First-principles data

Formula & Symmetry & System & Method & Remark & Result \\
\hline
MnPtCoSn & F-43m & - & TPSS & - & volume 15.1 Å³ per atom \\
intermetallic WNiRu & Cmmm, orthorhombic & - & DFT-PBEsol & - & density of states within about 0.2 eV of the Fermi level 1.048 states/eV per atom \\
ordered Zr$_{0.25}$Ti$_{1.75}$N & Amm2, orthorhombic & - & DFT (r2SCAN) & - & lattice constant a 6.129 Å; lattice constant b 7.002 Å; lattice constant c 7.169 Å; density 5.206 g/cm³; mean distance to the nearest neighbour 2.075 Å; shortest distance from N to its first shell of neighbours 2.047 Å \\
MgCd3SeTe3 & R3m & - & PET-MAD-S 1.6+D3(BJ) (machine-learned potential) & - & elastic constant C44 11.96 GPa; Poisson's ratio (Hill average) 0.352; longitudinal speed of sound in a polycrystal 3.377 km/s; transverse speed of sound in a polycrystal 1.614 km/s; elastic Debye temperature 169.6 K \\
MoP2 & Cmc21 & - & optB88-vdW & doubtful: it includes the strain energy of another functional's geometry & formation energy -0.51 eV per atom \\
PtIrNi & P3m1 & - & hybrid DFT (HSE06) & - & magnetic moment 0.82 μB per atom \\
barium aluminum oxide BaAl$_4$O$_7$ & C2/c, monoclinic & - & MACE-MPA-0 (machine-learned potential) & - & volume 14.3 Å³ per atom \\
aluminum silicide Al$_6$Si$_5$ & R-3c, rhombohedral & uniaxial [0001] strain of -1% & DFT (r2SCAN) & - & hole mass (harmonic mean over directions) 0.360 m_e; energy relative to the unstrained cell 0.959 meV/atom; uniaxial stress, positive in tension -1.614 GPa \\